compound  space group  case  theory  remark  result
tetragonal Hf3Te2 (hafnium telluride)  I4/mmm  DFT-r2SCAN optimised crystal structure  HSE06  without dispersion, so weakly bound layers or chains may lie too far apart  mean Fermi velocity vF 6.09 ×10⁵ m/s
low-density amorphous InGaZnO4 (5.24 g/cm³)  -  Ga atom (bonded to 4 O; 3.33 Å from the defect) at an O vacancy holding one H (charge +1; as H on metal; the missing O was bonded to 1 In, 1 Ga and 1 Zn; nearest metals Zn at 1.8 Å, In at 2.0 Å, Ga at 2.8 Å, Zn at 3.0 Å and Zn at 3.3 Å)  HSE06 on r2SCAN geometries  such values missed their lab check; a learned potential made the glass; the structure isn't a minimum in HSE06  C_Q(⁷¹Ga) 14.1 MHz
AlHF2* dissociation to AlF2* + H* on the IrAl(110) surface exposing both Al and Ir  -  -  r2SCAN+rVV10//rev-vdW-DF2  the same calculation in rev-vdW-DF2 missed its lab check; a bond is so stretched that an adsorbate may be little more than its pieces  energy barrier for the surface reaction from the adsorbed initial state 0.23 eV
gaseous CCl2I2  -  name: dichlorodiiodomethane  binary-encounter-Bethe (BEB) theory on Hartree-Fock orbitals with an ωB97M-V threshold  not checked against measurements  electron-impact total ionization cross section (TICS) at 70 eV 17.5 Å²; electron-impact total ionization cross section (TICS) at 100 eV 16.4 Å²; electron-impact total ionization cross section (TICS) at 200 eV 12.3 Å²; electron-impact total ionization cross section (TICS) at 500 eV 6.91 Å²; electron-impact total ionization cross section (TICS) at 1000 eV 4.11 Å²
GaN (gallium nitride)  -  phosphorus replacing gallium, charge state +2, free-carrier scattering neglected, defect concentration 1 × 10²⁰ cm⁻³, directionally averaged  PBEsol (partly with r2SCAN force constants) + T-matrix and Boltzmann transport  the same calculation in r2SCAN missed its lab check on dopants that give free carriers; the defect's scattering is probably a little low  κL (300 K, defect IFC perturbation only) 153 W/m-K
aqueous oxidation of the Si-H bond of Si(OSiH3)(SiH3)2-H (a cluster model of silicon's native oxide) by HO2⁻  -  microsolvated by 3 additional H2O, c(etchant) = 1 mol/L, oxidation in multiple steps  ωB97M-V/SMD//B3LYP-D4  this method missed its lab check; probably too high, as this functional overestimates saddles with a long O-O bond  relative Gibbs energy of TS2 at 25 °C (forming H–O, breaking Si–H and O–O, separated reactants = 0) 54.7 kJ mol⁻¹
hydrogen interstitial (H_i) in a-In-Ga-Zn-O with In:Ga:Zn = 2:1:1  -  -1 charge state, OH with O bonded to Zn×2 (2.05/2.11 Å) and In (2.23 Å), d(H···O) = 1.97 Å to the next O  r2SCAN  a learned potential made the glass; this method's wavenumbers just missed their lab check  harmonic O–H bond-stretching wavenumber 3541 1/cm; r(O–H) 0.976 Å; Bader charge of H 0.61 e
interstitial H near the interface of HfO2/SiO2 on Si(110)  -  1.7 Å into the amorphous HfO2 from interface 3, the second interface of SiO2 with HfO2, bonded to 1 O at charge +1, bonded to 2 Hf at charge -1  HSE06  one site in one model; one charge is only metastable; this method missed its lab check; includes rebonding  ΔQ (0/-1) 7.6 amu^½ Å
non-crystalline In–Ga–Zn oxide with [In]:[Ga]:[Zn] = 1:1:2  -  O atom (bonded to 2 In, 1 Ga and 2 Zn; 3.97 Å from the defect) at interstitial H (charge -1; as H on metal; nearest metals Ga at 1.6 Å, Ga at 2.4 Å, In at 2.4 Å, Zn at 2.5 Å and Zn at 3.2 Å)  LAK on r2SCAN geometries  such values missed their lab check; a learned potential made the glass; usually not the lowest form at this charge  nuclear quadrupole coupling constant C_Q of ¹⁷O 2.11 MHz
amorphous GeS2  -  one H2 molecule, at one cell's bottleneck, centred 2.71 Å from the nearest atom of the undisturbed glass, closest contact H to S 2.71 Å  r2SCAN+rVV10  a learned potential made the glass  length of the diffusive jump over the energy barrier 2.8 Å; max. net displacement of a matrix atom in the diffusion jump 0.9 Å; Em of that single hop from its higher-energy site (coarser settings) 0.05 eV; single-hop migration barrier from the deeper site (coarser settings) 0.08 eV
3C-SiC  F-43m  strontium replacing silicon  HSE06  a charge may not be stable  lowest charge state that is stable -2 e
SiO2(101) (α-cristobalite, 4.9 Si-H/nm²)  -  reaction Si-H* + MoCl5 → Si-Cl* + MoHCl4, 1.63 nm² supercell  r2SCAN+rVV10  -  length of the new Si-Cl bond in the product 2.03 Å
beta-TiCl3  -  -  rev-vdW-DF2  has imaginary modes; open d shells are described poorly without a U; only collinear orders in a small cell were searched  total magnetization per formula unit 0.17 Bohr magnetons; max. atomic moment 0.14 Bohr magnetons
AlN (aluminum nitride)  -  boron replacing nitrogen  HSE06  this charge state isn't settled  shortest B–Al bond length, q = 0 2.03 Å; B displacement from the ideal lattice site, charge state 0 0.03 Å; shortest B–Al bond length, q = -1 1.97 Å; B displacement from the ideal lattice site, charge state -1 0.04 Å; shortest B–Al bond length, q = -2 1.93 Å; B displacement from the ideal lattice site, charge state -2 0.11 Å
cubic BAs  F-43m  oxygen replacing arsenic, +1 charge state, O displaced from the lattice site on relaxation, without phonon–carrier scattering  PBEsol (partly with r2SCAN force constants) + T-matrix and Boltzmann transport  the same calculation in r2SCAN missed its lab check on dopants that give free carriers; rough, as it's largely extrapolated to long waves; from a small supercell, whose images affect the defect strongly  lattice thermal conductivity at 300 K for a defect concentration of 1 × 10²¹ cm⁻³ 30.4 W/m-K
transfer of one N(CH3)2 ligand from adsorbed Al(N(CH3)2)2 to the Al/Rh-terminated RhAl(110) surface to leave adsorbed Al(N(CH3)2)  -  -  r2SCAN+rVV10//rev-vdW-DF2  this method puts whole depositions too far uphill  ΔrE for separately adsorbed species 0.31 eV
cubic TiN (titanium nitride)  Fm-3m  randomly placed C atoms on N sites, c = 12.0/100 per lattice site, or 24% relative to N sites only  PBEsol  -  typical C–C nearest-neighbor distance 2.99 Å; typical interatomic distance from carbon to the closest nitrogen atom 2.98 Å; typical interatomic distance from carbon to the closest titanium atom 2.10 Å; typical N–N nearest-neighbor distance 2.97 Å; typical interatomic distance from nitrogen to the closest titanium atom 2.11 Å; typical Ti–Ti nearest-neighbor distance 2.97 Å
rhombohedral AgInSe2 (silver indium selenide)  R-3m  -  PBEsol + Boltzmann transport with electron-phonon scattering  the same calculation in r2SCAN missed its lab check on Hall coefficients for a constant mean free path; it has a gap, or nearly one, in some functional, so may be no metal; the lattice has imaginary phonons at 295 K in one or more functionals; may not be converged; the phonons aren't converged  ordinary low-field Hall coefficient RH for B ∥ a at 295 K (negative for electrons) -2.12 ×10⁻¹⁰ m³/C; low-field ordinary Hall coeff. (295 K, B ∥ c, n-type negative) -4.77 ×10⁻¹⁰ m³/C; ordinary ⟨RH⟩ (295 K, B → 0, orientation average) -3.00 ×10⁻¹⁰ m³/C; lattice-scattering-limited Hall mobility at 295 K based on averages over directions 2.7 cm² V⁻¹ s⁻¹
amorphous HfO2 surface at a coverage of 6.7 OH per nm²  -  O atom (bonded to C, and to Hf of the surface) of intact adsorbed EtCOOH, θ = 0.84 nm⁻²  r2SCAN ΔSCF on r2SCAN+rVV10 geometries  its lab check passed, but had no case like this; one small patch, and a learned potential made the glass  O 1s binding energy (referenced to the vacuum level of the adsorbate-free surface, calibrated to one measured line) 537.32 eV; binding energy offset of the oxygen 1s photoemission peak from the substrate's own peak 2.97 eV; O 1s BE shift from the substrate line (initial-state part only) 1.77 eV; final-state component of the O 1s CLS (referenced to the substrate line) 1.20 eV
individual Pd atom on free-standing graphene with a pore-6 defect (six atoms of one ring removed) and 6 N substitutionals on the rim sites  -  -  r2SCAN+rVV10  this method missed its lab check  binding energy at the most stable site, relative to the free atom (positive = bound) 3.75 eV; energy relative to bulk Pd at its deepest site 0.69 eV; energy of the most strongly bound site measured from the adatom state on the pristine sheet -2.24 eV
a-Si2N2O slab carrying 1.7 NH2, 3.4 OH and 3.4 NH per nm² of surface  -  etch step (*NH)(*O)SiF2 + HF(g) → (*O)SiF3···*NH2 (HF adding across the Si-N back bond; once the site has reacted with 1 HF), Si center with initial d(Si–F) = 1.58, 1.60 Å, d(Si–O) = 1.62 Å and d(Si–N) = 1.68 Å, cell area 1.18 nm²  r2SCAN+rVV10  one patch of a glass that a learned potential made; one site of one small amorphous model; the surface is metastable, as it has a lower form  ZPE correction to Ea (adsorbed state → TS) -0.05 eV; zero-point energy correction to the TS energy with respect to the isolated reactants 0.02 eV; ZPE correction to E_ads (before reaction) 0.07 eV
reaction Rh(EtCp)(CO)2(g) + 37/4 O2(g) → Rh(s) + 7 CO2(g) + 2 CO(g) + 9/2 H2O(g)  -  -  optB88-vdW//rev-vdW-DF2  this method missed its lab check, putting depositions too far uphill  reaction energy from total electronic energies -36.80 eV; Gibbs free energy change at 200 °C for gaseous reactants and products each at 1 bar -38.65 eV; Gibbs free energy change at 300 °C for gaseous reactants and products each at 1 bar -39.06 eV; Gibbs free energy change at 400 °C for gaseous reactants and products each at 1 bar -39.47 eV
clean (110) facet of rutile-structured TiO2  -  reaction Ti(hfac)3* + Hhfac(g) → Ti(hfac)4* + H* (on O) at a top Ti atom (originally bonded to 5 O), 1.15 nm² surface cell  HSE06-D3(BJ)//r2SCAN+rVV10  not checked against measurements; a state may be metastable; crowded by its periodic images; sensitive to the slab's thickness  reaction energy ΔE for taking up the ligand -0.10 eV
H-terminated Si(100)-(2×1) (one H per dimer atom)  -  N atom (in C12H30HfN3; bonded to 2 C and Hf; one of 3 alike) of the adsorbed product of the step Si-H* + Hf(NEt2)4 → Si-Hf(NEt2)3* + HNEt2, θ = 0.85 nm⁻²  r2SCAN+rVV10  the product may have lower forms  bonded N–C distance 1.45 Å; bonded N–Hf distance 2.01 Å; vertical distance above the highest heavy atom of the adsorbate-free surface 3.9 Å